Simulation summary

Formula	Case	Theory	Remark	Alloy formation energy referenced to the corresponding ZrSnTe4 and ZrSnS4 sheets [meV/atom]
ZrSnTe3S	2D sheet	MACE-MPA-0 (machine-learned potential)	doubtful: the cell and its end members may not have kept one structure	-36.88